Q: What does DFT-PBEsol give for an Y monomer on Ti(0001) (remark: the same calculation in r2SCAN+rVV10 missed its lab check on metal adatoms; the program warned about an electronic state)?
A: The adsorption energy from the free atom (negative if bound) is -5.149 eV.

Q: What does DFT-PBEsol give for an Ir monomer on Pt(111) (remark: the same calculation in r2SCAN+rVV10 missed its lab check on metal adatoms)?
A: The adsorption energy from the free atom (negative if bound) is -5.581 eV.

Task: estimate the DFT-PBEsol result for a single Cu adatom on Al(111) with Mg in a quarter of its top layer (remark: the same calculation in r2SCAN+rVV10 missed its lab check on metal adatoms; the added element's arrangement is assumed).
Answer: adsorption energy from the free atom (negative if bound) -3.311 eV

Task: estimate the r2SCAN+rVV10 result for one Au adatom on hydroxyl-covered α-Al$_2$O$_3$(0001) with a bridging OH coverage of 15.3 per nm² (remark: this method missed its lab check on metal adatoms).
Answer: adsorption energy from the free atom (negative if bound) -1.022 eV and adsorption energy from the free atom, in one structure with a surface group's bond to H opened -0.288 eV

Q: What does DFT-PBEsol give for a Sn monomer on Ir(100) (remark: the same calculation in r2SCAN+rVV10 missed its lab check on metal adatoms)?
A: The adsorption energy from the free atom (negative if bound) is -5.948 eV.

Task: estimate the RPBE result for a C monomer on Fe(100) (remark: not checked against measurements).
Answer: adsorption energy from the free atom (negative if bound) -7.806 eV

Task: estimate the DFT-PBEsol result for a single Sn adatom on Rh(110) (remark: the same calculation in r2SCAN+rVV10 missed its lab check on metal adatoms).
Answer: adsorption energy from the free atom (negative if bound) -5.785 eV

Q: What does HSE06+D3(BJ)//r2SCAN+rVV10 give for an isolated Mn adatom on monolayer WSe$_2$ under 3% biaxial tensile strain (remark: the same calculation in r2SCAN+rVV10 missed its lab check on metal adatoms)?
A: The adsorption energy from the free atom (negative if bound) is -0.642 eV.

Task: estimate the r2SCAN+rVV10 result for a lone Ni atom adsorbed on Ag(111) with both in-plane lattice constants expanded by 1.5% (remark: this method missed its lab check on metal adatoms).
Answer: adsorption energy from the free atom (negative if bound) -2.633 eV

Q: What does RPBE give for a single W adatom on the Ta(110) surface whose outermost layer is one-quarter Mn (remark: the same calculation in r2SCAN+rVV10 missed its lab check on metal adatoms; the clean slab's structure differs between functionals; the added element's arrangement is assumed)?
A: The adsorption energy from the free atom (negative if bound) is -6.288 eV.

Q: What does DFT-PBEsol give for a single Ag adatom on Au(111) under 1.5% of biaxial compression (remark: the same calculation in r2SCAN+rVV10 missed its lab check on metal adatoms)?
A: The adsorption energy from the free atom (negative if bound) is -2.353 eV.

Task: estimate the r2SCAN+rVV10 result for a single Ru adatom on Cu(111) with a quarter monolayer of Cl (remark: this method missed its lab check on metal adatoms; the adatom is metastable, as it's lower once it enters or rearranges the surface; the added element's arrangement is assumed).
Answer: adsorption energy from the free atom (negative if bound) -4.417 eV